Calculations on Cu2PbTe3 [Imm2] with PBEsol yield a ΔH_f of -0.04 eV/atom.
With r2SCAN, we obtain for Sr2OTe [P4/nmm, #129] a lowest optical-branch frequency at the BZ center (negative for an imaginary mode) of 49.45 cm⁻¹, a mean clamped-ion dielectric constant of 4.744, a long-wavelength refractive index n_∞ averaged over polarisation directions of 2.178 and a linear birefringence (e-ray index minus o-ray index) of -0.084.
With PBEsol, we obtain for TaS2F [Imma, #74] a computed E_gap of 0.00 eV.
Calculations on LiTiPtTl [F-43m, #216] with HSE06 yield a computed minimum direct band gap of 1.840 eV and a direction-averaged hole mass m_h (harmonic mean) of 0.787 mₑ.
With PBEsol, we obtain for M-type LuTaO4 [C2/c] (-1.5% uniaxial strain along [001]) a total energy per atom referenced to zero strain of 2.394 meV atom⁻¹ and a uniaxial stress (tension positive) of -4.338 GPa.
Calculations on MnNiSi4 [P4/mmm, #123] with rSCAN yield a mean density of states in a window of roughly ±0.2 eV centred on E_F of 0.448 states/eV per atom.
With HSE06+D3(BJ), we obtain for AuF2 [Cmce, #64] (under uniaxial strain of +2% in the [001] direction, other dimensions fixed) a mean density of states in a window of roughly ±0.2 eV centred on E_F of 0.264 states/eV per atom, a total energy per atom referenced to zero strain of 0.801 meV atom⁻¹ and a uniaxial stress (tension positive) of 0.829 GPa.
With LDA, we obtain for Li2SrSnTe2Se2 [Fmm2, #42] a volume per atom of 26.2 Å3/atom.
Calculations on WPt4Pd [Pmmm, #47] with HSE06 yield a mean density of states in a window of roughly ±0.4 eV centred on E_F of 0.602 states/eV per atom.
With r2SCAN, we obtain for ordered Mg0.125Cd0.5Hg0.375Se [P3m1, #156] a volume per atom of 28.8 Å3/atom.
With HSE06, we obtain for NbMoSi2C4 [P3m1, #156] (under an applied pressure of 4 GPa) (remark: without LO-TO splitting) a highest optical phonon frequency at Γ of 799 cm⁻¹.
With SG4, we obtain for TiTaAl2 [P2/m, #10] a volume per atom of 16.6 Å3/atom.
With PBEsol, we obtain for Bi2ScO4F [C2/m] a static ε_r of 52.0.
With r2SCAN, we obtain for Pb4CdSTe4 [R-3m, #166] (under an applied pressure of 8 GPa) a cell length a of 4.301 angstrom, a unit-cell edge length c of 52.19 angstrom, a mass per unit volume of 8.841 g/cm3, a mean distance to the closest neighbouring atom of 2.994 angstrom, a shortest S–X distance (X in the first shell) of 2.898 angstrom and a maximum first-shell bond length around sulfur of 2.898 angstrom.
Calculations on YIn2ScO6 [P1, #1] with vdW-DF3-opt1 (remark: doubtful) yield a direction-averaged hole mass m_h (harmonic mean) of 3.278 mₑ.
With PBEsol, we obtain for ordered HgGeP1.5Sb0.5 [C2, #5] a ΔH_f of 0.05 eV/atom.